ordered PbS0.75Te0.25 (space group R3m, #160) was studied in PET-OMAD-S (machine-learned potential) (remark: without LO-TO splitting), where its top optical phonon equals 237 cm-1.

Within r²SCAN, AgAl5 (space group Pmmm) is found to have a lattice constant a of 2.828 Å, a lattice constant b of 3.996 Å, a lattice constant c of 8.613 Å, a density of 4.141 g/cm³ and a mean distance to the nearest neighbour of 2.828 Å.

Within PET-MAD-S 1.6 (machine-learned potential), HfWAu8 (space group Cmmm, #65) is found to have an energy of formation of 0.0 eV/atom.

MgSiSb2 (space group Pna21, #33) was studied in r²SCAN, where its density equals 4.053 g/cm³, its mean distance to the nearest neighbour equals 2.633 Å, its lattice constant a equals 7.497 Å, its lattice constant b equals 8.956 Å, its lattice constant c equals 7.222 Å and its mean distance from the Sb site to its 2 nearest neighbours equals 2.590 Å.

Within r²SCAN, ordered GaP0.2As0.2Sb0.6 (space group R3m, #160) is found to have a volume of 26 Å³/atom.

Within DD-RSH-CAM, Rb2PbCd2Se4 (space group C2/m, #12) (+3% uniaxial deformation along [010]) is found to have a calculated smallest direct gap of 3.111 eV.

BaTaBiO6 (space group P312, #149) was studied in r2SCAN0+SOC, where its calculated smallest direct gap equals 4.237 eV.

SrMgZrPt2 (space group I-4m2) was studied in vdW-DF2, where its volume equals 25 Å³/atom.

Li2LaBiTe4 (space group P2/m) (on the lattice of Li2YBiTe4) was studied in AM05, where its calculated band gap equals 1.2 eV.

Na3Ag3Sb2 (space group R-3m, #166) (-1% uniaxial deformation along [0001]) was studied in rev-vdW-DF2, where its volume equals 26 Å³/atom.

AgZnHgI5 (space group P1, #1) was studied in r²SCAN, where its hole mass (harmonic mean over directions) equals 0.824 m_e, its highest zone-centre vibration of the computed cell equals 197.4 cm⁻¹ and its energy of mixing from AgHg2I5 and AgZn2I5 in the P1 structure equals 0.669 meV/atom.

VGaF6 (space group R-3) (+1.5% biaxial strain in the (0001) plane) was studied in SevenNet-l3i5 (machine-learned potential) (remark: without LO-TO splitting), where its top optical phonon equals 643 cm-1.

indium monosulfide (space group Pnnm, #58) (biaxial ε∥ = +0.5%, (100) plane) was studied in optB88-vdW, where its energy relative to the unstrained cell equals 0.292 meV/atom and its mean in-plane stress, positive in tension equals 0.348 GPa.

Within AM05, LiPdGa2 (space group Fm-3m, #225) is found to have an energy of formation of -0.5 eV/atom.

PdAuCu2 (space group R3m, #160) was studied in GGA-PBEsol, where its energy of formation equals 0.0 eV/atom.

Within TM, TaNbPt (space group Fmmm) (on the lattice of TaNbCo) is found to have a density of states within about 0.2 eV of the Fermi level of 0.818 states/eV per atom.

BaTi2N3 (space group Immm, #71) was studied in HSE06, where its lowest optical phonon at the zone centre (negative if imaginary) equals 139.2 cm⁻¹.

Within DD-RSH-CAM, ordered In0.25Ga0.25Al0.5N (space group R-3m, #166) is found to have a calculated band gap of 3.9 eV.

Within GGA-PBEsol, ErWO4 (space group Cmmm, #65) is found to have a volume of 13 Å³/atom.

K3SeH (space group Pm-3m, #221) was studied in r2SCANh, where its volume equals 27 Å³/atom.

LuGeS (space group P4/nmm) was studied in GGA-PBEsol (remark: without LO-TO splitting), where its top optical phonon equals 287 cm-1.

MgLaPd2Al (space group I-4m2, #119) was studied in TM, where its volume equals 20 Å³/atom.

KAuSe (space group Cmcm) was studied in HSE06@PBE, where its calculated band gap equals 2.7 eV.

Within PET-OMat-S (machine-learned potential), lithium tetraiodogallate (space group I-4, #82) is found to have a volume of 45 Å³/atom.

AuAsSe (space group Cm, #8) was studied in HSE06+D3(BJ), where its volume equals 20 Å³/atom.

Within DD-RSH-CAM+SOC, Pb2Sn2SeSTe2 (space group Pm) (remark: doubtful: the gap is so narrow that the bands may be crossed or inverted) is found to have a calculated smallest direct gap of 0.102 eV.

Within HSE06, Al2CO (space group I-42d) is found to have a calculated smallest direct gap of 3.302 eV and a hole mass (harmonic mean over directions) of 1.219 m_e.

Within r²SCAN, LiZnH3 (space group R-3c) is found to have a density of 2.600 g/cm³, a mean distance to the nearest neighbour of 1.684 Å, a lattice constant a of 4.835 Å, a lattice constant c of 14.26 Å and a mean distance from Zn to its 6 nearest neighbours of 2.239 Å.

Within r²SCAN, ordered GaAs0.8Sb0.2 (space group Imm2, #44) is found to have a lowest optical phonon at the zone centre (negative if imaginary) of 57.74 cm⁻¹.

Within r2SCAN+D3(BJ), InSb3STe5 (space group Pm) (remark: without LO-TO splitting) is found to have a top optical phonon of 187 cm-1.

Within PET-OMat-S (machine-learned potential), NiPtAl2 (space group Fm-3m) is found to have an energy of formation of -0.8 eV/atom.

Sc2S (space group P4/nmm, #129) was studied in LDA, where its density of states within about 0.2 eV of the Fermi level equals 0.871 states/eV per atom.